DFT results

DD-PBE0 gives N occupying the oxygen site in a-InGaZnO<sub>4</sub> cooled from the melt at 270 K/ps (host O site with Ga/Zn/Zn/In neighbours originally at 1.87/2.03/2.05/2.26 Å) (remark: a learned potential made the glass; not checked against measurements, and a related check on crystals missed; one site in one model) an O vacancy filling energy relative to ½N<sub>2</sub> (q = 0 empty, q = -1 filled, E<sub>F</sub> at the CBM, negative if exothermic) of -0.86 eV and an O vacancy filling energy relative to ½N<sub>2</sub> (q = +2 empty, q = -1 filled, E<sub>F</sub> at the CBM, negative if exothermic) of -1.20 eV.

r2SCAN-D4/SMD//B3LYP-D4 with no outer waters and a literature proton hydration energy predicts that the aqueous equilibrium NH3OH⁺ ⇌ NH2OH + H⁺ (ligand, in any protonation state: hydroxylamine) (remark: the same calculation in ωB97M-V/SMD missed its lab check; the method's mean absolute error on like measurements is 3.4 log units) has an acid dissociation constant (pKa) at 25 °C of 2.0.

PBE0-D3(BJ) gives gaseous AgCl(thf) (thf: tetrahydrofuran) a dipole moment of the molecule, μ of 10.26 D, a highest occupied molecular orbital (HOMO) energy of -6.74 eV, a calculated HOMO–LUMO gap of 5.78 eV, an E<sub>ZPVE</sub> of 314.0 kJ mol⁻¹, a standard molar entropy S°_m(298 K) of 403 J/(mol K) and a strongest infrared absorption peak, harmonic wavenumber of 926 1/cm.

ωB97X-D3(BJ) gives the addition OsO<sub>4</sub>(g) + Si<sub>2</sub>H<sub>6</sub>(g) → OsO<sub>2</sub>(SiH<sub>3</sub>O)<sub>2</sub>(g) a net atomic charge of Os in the product from Hirshfeld population analysis of 0.80 e, a Hirshfeld charge on the less positive Si at the reaction site in the product of 0.36 e and a Hirshfeld charge on the more positive Si at the reaction site in the product of 0.39 e.